Simulation summary

When VPtS4 (P2/m) is calculated with PBE+D3(BJ), the formation energy is -0.60 eV/atom.
When InGaAs2 (P3m1) is calculated with SevenNet-l3i5 (machine-learned potential), the bulk modulus is 50 GPa.
When HfGe3O8 (C2/m) is calculated with RPBE (remark: doubtful: it includes the strain energy of another functional's geometry), the formation energy is -1.81 eV/atom.
When NiK2O2 (I4/mmm) (ε_biax = -1% in the (001) plane) is calculated with DFT (PBEsol), the lowest optical phonon at the zone centre (negative if imaginary) is 92.15 cm⁻¹.
We ran DFT (PBEsol) on Al2Ni (I4/mmm) (ε_biax = -1% in the (001) plane) and found that its lattice constant a is 3.111 Å, its lattice constant c is 8.100 Å, its density is 4.772 g/cm³, its mean distance to the nearest neighbour is 2.533 Å, its shortest distance from Al to its first shell of neighbours is 2.531 Å and its longest distance from Al to its first shell of neighbours is 2.784 Å.
When Co3PtSiGe (Pm) is calculated with revPBE, the magnetic moment is 0.34 μB/atom.
We ran SevenNet-0+D3(BJ) (machine-learned potential) on lead zirconium oxide (P4mm) (ε_biax = +3.6% in the (100) plane) and found that its energy relative to the unstrained cell is 22.87 meV/atom and its mean in-plane stress, positive in tension is 6.143 GPa.
When YAl3Ga2N6 (P3m1) is calculated with DFT (PBEsol), the volume is 9.6 Å³/atom.
When Pd2Pt3Fe (Pmmm) is calculated with MACE-MPA-0 (machine-learned potential), the bulk modulus is 209 GPa.
When HgPbI4 (R-3m) is calculated with hybrid DFT (HSE06), the calculated band gap is 1.93 eV.
We ran DFT (LDA) on Al3AsSb2 (P3m1) and found that its volume is 26.3 Å³/atom.
We ran LAK on V2Pb3O7 (I4/mmm) and found that its density of states within about 0.4 eV of the Fermi level is 0.356 states/eV per atom.